[r2SCAN meta-GGA] La5Ir2Au in I4/mcm, No. 140: states at Fermi level with spin-orbit coupling = 1.14 per eV per atom
[r2SCAN+rVV10] RbInAs in C2/m, No. 12: mean electron mass = 0.27 m_e
[r2SCAN meta-GGA] Co5IrPt6 in Immm, No. 71, 193Ir Mössbauer effect: isomer shift against Ir metal (Ir) = -0.27 mm/s
[r2SCAN+U] Fr2CuCr4O14·2H2O in P-1, No. 2: electrons per atom (filled shells, Cu 3d) = 9.1, band centre from the valence band top (filled shells, Cu 3d) = -2.93 eV, electrons per atom (filled shells, Cr 3d) = 3.9, band centre from the valence band top (filled shells, Cr 3d) = -3.58 eV, electrons per atom (filled shells, O 2p) = 4.7, band centre from the valence band top (filled shells, O 2p) = -2.32 eV
[r2SCAN meta-GGA] YPtGa4 in Cmcm, No. 63: absorption of a small sphere in water (400 to 700 nm) = 12 μm²/μm³, absorption of a small sphere in water (700 to 1350 nm) = 4.1 μm²/μm³
[r2SCAN+U] RbMnHfF7 in Cmcm, No. 63: electron density of states mass = 0.57 m_e, effective density of conduction states at 300 K = 1.1e+19 per cm³, distance to the next conduction band of its spin = 0.29 eV, hole density of states mass = 31 m_e, effective density of valence states at 300 K = 4.3e+21 per cm³, distance to the next valence band of its spin = 0.00 eV
[r2SCAN+U] Zn2CrTa2O8 in P-1: electron mass (at 11° from [11−1]) = 2.4 m_e, electron mass (at 8° from [111]) = 6.0 m_e, electron mass (at 15° from [1−10]) = 11 m_e
[r2SCAN+rVV10] RaPa2S6 in P-31m: mean Bader charge (Ra) = 1.62 e, mean Bader charge (Pa) = 2.37 e, mean Bader charge (S) = -1.06 e
[r2SCAN meta-GGA] La3YCu4 in P4/mmm, No. 123: states at the Fermi level = 0.69 per eV per atom
[r2SCAN meta-GGA] ScTa2Fe9 in R-3m, No. 166: electrons per atom (filled shells, Sc 3d) = 1.9, band centre from the Fermi level (filled shells, Sc 3d) = -2.06 eV, electrons per atom (filled shells, Ta 5d) = 4.0, band centre from the Fermi level (filled shells, Ta 5d) = -2.74 eV, electrons per atom (filled shells, Fe 3d) = 6.8, band centre from the Fermi level (filled shells, Fe 3d) = -2.55 eV
[r2SCAN meta-GGA] ScNbRh2Bi2 in Pmn21, No. 31: nearest neighbours (Nb–Rh) = 2.54 Å, nearest neighbours (Rh–Bi) = 2.69 Å, nearest neighbours (Sc–Rh) = 2.77 Å
[r2SCAN meta-GGA] CaFeNiP2 in I-4m2: field gradient Vzz (Ni) = 0.64 ×10²¹ V/m², field gradient's asymmetry (Ni) = 0.64, quadrupole coupling size (Ni) = 2.50 MHz, highest NQR line (Ni) = 1.33 MHz, field gradient Vzz (P) = 6.14 ×10²¹ V/m², field gradient's asymmetry (P) = 0.25